Calculated properties

Task: estimate the RPBE//r2SCAN+rVV10 result for the reaction OH* + CF3COOH → O2CCF3* + H2O (surface group's replacement) on hydroxylated m-ZrO₂(1̄11) with 4.5 bridging OH groups per nm² (surface supercell of 1.33 nm²) (remark: not checked against measurements).
Answer: reaction energy (from the separated reactants to the separated products, at the best site found) -0.86 eV

Q: What does optB88-vdW//rev-vdW-DF2 give for the reaction CH3C(C)C* → CH2C(C)C* + H* on Ni(111) (remark: the same calculation in rev-vdW-DF2 missed its lab check)?
A: The activation barrier from the adsorbed reactant is 1.41 eV.

Q: What does r2SCAN+rVV10 give for the reaction HfI4 → HfI3* + I* at a full inhibitor layer of butanethiol (bound by BuSH → C4H9S* + ½ H2; 6.1 per nm²), less one molecule per cell, on bare Cu(111) slab (supercell area of 1.48 nm²) (remark: not checked against measurements; includes a rearrangement of the surface; the inhibitors move aside, over an unknown barrier)?
A: The reaction energy (from the separated reactants to the adsorbed products) is -0.24 eV.

Q: What does DFT (PBEsol) give for the polar o-phase of HfO₂ (space group Pca2_1) doped with V at 12.5% of cation sites and charge-balanced by vacancies on 3.12% of cation sites (fully relaxed, single Hf₂₇V₄O₆₄ SQS) (remark: not checked against measurements)?
A: The theoretical band gap (counting any defect levels) is 2.01 eV.